Simulation summary

* one Sc atom on a substrate-free GaSe single layer with an isolated Se vacancy in the uppermost Se plane, at the top of the penetration barrier: r2SCAN+rVV10 sheet deformation energy 4.91 eV
* one Sc atom on free-standing monolayer 1H-MoTe2 with two Te vacancies, one in each face and as close as they can be, at the transition state for passing through: r2SCAN+rVV10 sheet deformation energy 2.41 eV